Calculated properties

compound	case	method	result
gas-phase reaction MoCp2 + Si(OH)(OSiH3)3 → MoH(OSi(OSiH3)3)Cp2	second reactant: a molecular model of a lone silanol; surface modeled: silica	ωB97X-D3(BJ)	Hirshfeld charge on the Mo in the first reactant 0.36 e; H-O distance (reacting bond in the second reactant) 0.96 Å; H-O Mayer bond order (reacting bond in the second reactant) 0.93
gas-phase oxidative addition of GeH4 to Mo(CO)5 to form MoH(GeH3)(CO)5	-	ωB97X-D3(BJ)	Hirshfeld charge on the Mo in the first reactant 0.27 e; Ge-H distance (reacting bond in the second reactant) 1.53 Å; Ge-H Mayer bond order (reacting bond in the second reactant) 0.96; Hirshfeld charge on the Ge in the second reactant 0.24 e
addition reaction MoO2(acac)2 + SiH4 → Mo(SiH3O)(acac)2(OH) in the gas phase	acac: acetylacetonate	ωB97X-D3(BJ)	Hirshfeld charge on the Mo in the first reactant 0.93 e; H-Si distance (reacting bond in the second reactant) 1.48 Å; H-Si Mayer bond order (reacting bond in the second reactant) 0.96